compound  space group  system  method  remark  energy relative to the P3m1 order with 15% unlike pairs [meV/atom]
ordered MoS₀.₇₅Se₁.₂₅  P3m1  30% unlike-species pairs, P3m1 ordering  GFN1-xTB (tight binding)  doubtful: it relaxed to a cell whose proportions differ from the given one's by over 8%  -9.745